Simulation summary

At the r2SCAN+SOC level, Cu3MoO3F3 (R3) shows an energy separation of the spin-split valence bands of 86 meV and a spin splitting of the conduction band of 0.00 meV.
At the r2SCAN+SOC level, TlAc(SeO4)2 (C2/m) shows an energy separation of the spin-split valence bands of 0.00 meV, a spin-splitting parameter α of the valence band of 0.00 eV Å, a spin splitting of the conduction band of 0.00 meV and a linear spin-splitting coefficient of the conduction band of 0.00 eV Å.